Crystal & Space group & System & Functional & Remark & Result \\
\hline
SnSi4C5 & R3m & Al substituting for Si (site 4 of 4), 1 in 16 & PBE & doubtful & ΔE$_{sub}$ 0.8 eV \\
In3AlO6 & R3 & Cd substituting for In (site 1 of 3), 1 in 12 & LDA & - & ΔE$_{sub}$ 3.1 eV \\
LiPd & P-6m2 & (11-20) surface, 6.9 Å film & LDA (VWN) & doubtful & density of states N(E) averaged over approximately E$_{F}$ ± 0.2 eV 0.416 states/eV per atom \\
α-elemental iron & - & (111) surface, 10.6 Å thick layer & WC & - & magnetic moment 2.3 μ_B/atom \\
gallium orthoniobate & No. 119 & - & PBEsol & - & heat of formation -2.3 eV/atom \\
ZrVF$_{6}$ & No. 139 & neutral zirconium antisite on the vanadium site (Zr$_{\mathrm{V}}$), periodic cell with 32 atoms & HSE06 & doubtful & calculated maximum bandgap in the neighbourhood of the Fermi energy 1.980 eV \\
ZnHgTi$_{2}$O$_{4}$Cl$_{4}$ & - & isolated sheet & PBE & - & mean nearest-neighbor separation 2.134 Å; distance between the outermost atomic planes 5.725 Å; lattice parameter a 6.861 Å; unit cell dimension b 7.477 Å; average distance from Zn to its 6 nearest neighbors 2.343 Å; average distance from Hg to its 6 nearest neighbors 2.516 Å \\
GeSi15 & Cm & neutral Si vacancy (site 7 of 15), 48-atom cell, Si-rich & r2SCAN & doubtful & formation enthalpy 3.1 eV \\
ZrTi$_{3}$Si$_{8}$ & No. 21 & neutral titanium monovacancy (V$_{\mathrm{Ti}}$) (10-fold site), periodic cell with 36 atoms & r2SCAN & - & density of states N(E) averaged over approximately E$_{F}$ ± 0.4 eV 0.373 states/eV per atom \\
ZrTiN$_{2}$ & No. 166 & niobium atom occupying a zirconium lattice site (Nb$_{\mathrm{Zr}}$), sublattice concentration 1/7 & PBE & - & density of states N(E) averaged over approximately E$_{F}$ ± 0.4 eV 0.379 states/eV per atom \\
α-ZrSi & Pnma & neutral Si vacancy, 32-atom cell, Si-rich & r2SCAN & doubtful: it includes the strain energy of another functional's geometry & formation enthalpy 2.9 eV \\
WMo$_{2}$Si$_{6}$ & No. 71 & (010) surface, 7.8 Å thick layer & PBEsol & - & vacuum work function 4.5 eV \\
α-quartz germanium(IV) oxide & No. 152 & nitrogen atom occupying an oxygen lattice site (N$_{\mathrm{O}}$), sublattice concentration 1/18 & BLYP & - & total spin magnetic moment of the cell 1 Bohr magnetons; highest spin moment of any atom 0.587 Bohr magnetons \\
Al$_{5}$P$_{2}$As$_{3}$ & No. 160 & silicon atom occupying an aluminum lattice site (Si$_{\mathrm{Al}}$) (site 3 of 5), sublattice concentration 1/15 & SevenNet-l3i5+D3(BJ) (machine-learned potential) & - & ΔE$_{sub}$ 1.0 eV \\
Zn2Mn3O8 & P63mc & neutral Zn interstitial, 26-atom cell & PBEsol & - & largest atomic shift in the host crystal 0.142 Å \\
hexagonal Laves phase ScRu$_{2}$ & - & titanium atom occupying a scandium lattice site (Ti$_{\mathrm{Sc}}$), dopant: Ti, 25% & SCAN & doubtful: the average over energy may be far from the value at the Fermi level itself, and can even change the other way & density of states N(E) averaged over approximately E$_{F}$ ± 0.4 eV 0.988 states/eV per atom \\
Li$_{2}$AgBr$_{3}$ & No. 12 & - & PBE & - & heat of formation -1.2 eV/atom \\
W$_{2}$Ag & No. 69 & (001) surface, 6.9 Å thick layer & r2SCAN+rVV10 & - & density of states N(E) averaged over approximately E$_{F}$ ± 0.2 eV 0.900 states/eV per atom \\
SrIn$_{2}$ & No. 194 & - & SevenNet-0 (machine-learned potential) & - & heat of formation -0.5 eV/atom \\
Pt$_{3}$NiSi$_{4}$ & No. 11 & - & r2SCAN & - & lattice parameter a 5.480 Å; unit cell dimension b 3.533 Å; length of lattice vector c 11.81 Å; conventional-cell β 90.22 degrees \\
NbP & P-6m2 & - & LDA & doubtful & density of states N(E) averaged over approximately E$_{F}$ ± 0.2 eV 0.274 states/eV per atom \\
MgCu$_{2}$O$_{3}$ & No. 59 & (100) surface, 6.0 Å thick layer & LDA & - & vacuum work function 4.7 eV \\
TiNbCN & I-4m2 & - & revPBE & doubtful: it includes the strain energy of another functional's geometry & energy relative to the composition-weighted average of TiNbN$_{2}$ and TiNbC$_{2}$ in their P4/mmm forms -35.31 meV atom⁻¹ \\
WMoTe$_{4}$ & No. 187 & scandium atom occupying a molybdenum lattice site (Sc$_{\mathrm{Mo}}$), sublattice concentration 1/4 & MACE-MPA-0 (machine-learned potential) & doubtful: it includes the strain energy of another functional's geometry & ΔE$_{sub}$ -0.9 eV \\